## SrAuO<sub>2</sub> in C2/m
mBJ results
calculated smallest direct gap: 2.240 eV

## Sc<sub>3</sub>InN<sub>4</sub> in Pmmm, biaxially strained by +2.4% in the (010) plane, cell otherwise fixed
revTPSS results
calculated smallest direct gap: 0.704 eV

## orthorhombic Cd<sub>2</sub>SnO<sub>4</sub>, -1.2% biaxial strain parallel to (100)
GW (G0W0 from r2SCAN) results
calculated smallest direct gap: 1.827 eV

## BaPb<sub>3</sub>Ga<sub>4</sub>O<sub>10</sub> in P1
CAM-B3LYP results
calculated smallest direct gap: 6.504 eV